Calculations on a regular aluminum–tin bond near the interface of amorphous Al₂O₃ on SnO(001) (0.7 Å into the SnO from interface 1, total charge 0, reaction: Al-Sn + NH3 → Al-NH2 + H-Sn) with HISS (remark: one path at one site in one model; may include a change elsewhere in the stack; not checked against measurements) yield an energy of the initial state relative to the neutral site alone and NH3 in the gas of -0.14 eV, an energy of the transition state relative to the neutral site alone and NH3 in the gas of 2.86 eV and an energy of the final state relative to the neutral site alone and NH3 in the gas of 1.08 eV.